Computed values

formula & symmetry & case & functional & remark & result \\
\hline
GaInBAs$_{3}$ & Imm2 & - & r2SCAN & - & lattice constant a 3.847 Å; lattice constant b 3.848 Å; lattice constant c 17.18 Å; density 5.486 g/cm³; mean distance to the nearest neighbour 2.342 Å \\
FeCrF$_{6}$ & R$\bar{3}$ & - & r2SCAN & not the ground state & net moment 1.0 μB/atom \\
Heusler SnFe$_{2}$Ti & Fm$\bar{3}$m & +1.8% shear, axes [001] and [110] & HSE06 & - & theoretical band gap 1.5 eV \\
Hf3Mg2 & R-3m & - & r2SCAN & - & volume 22 Å³/atom \\
Al$_{4}$PAs$_{2}$Sb & R3m & 1.5 GPa & PBEsol & without LO-TO splitting & top optical phonon 431 cm-1 \\
ZnTaSi$_{2}$ & P4/mmm & - & MS1 & - & volume 15 Å³/atom \\
Ca5Pd & P-62m & - & optB88-vdW & - & density of states within about 0.2 eV of the Fermi level 0.842 states/eV per atom \\
AlGa$_{6}$AsSb$_{6}$ & Imm2 & uniaxial [100] strain of -1% & r2SCAN & without LO-TO splitting & top optical phonon 329 cm-1 \\
Zn$_{4}$SeS$_{2}$Te & I$\bar{4}$ & biaxially strained by -2% in the (100) plane & HISS & - & theoretical smallest direct gap 2.996 eV \\
Hf$_{3}$Se$_{3}$S$_{2}$Te & P1 & - & PET-OMat-S+D3(BJ) (machine-learned potential) & - & energy of formation -1.4 eV/atom \\
TlLiS$_{2}$ & P$\bar{4}$m2 & - & PBEsol+D3(BJ) & - & volume 22 Å³/atom \\
BiInNi & P6$_{3}$mc & - & r2SCAN & - & lowest optical phonon at the zone centre (negative if imaginary) 47.40 cm⁻¹ \\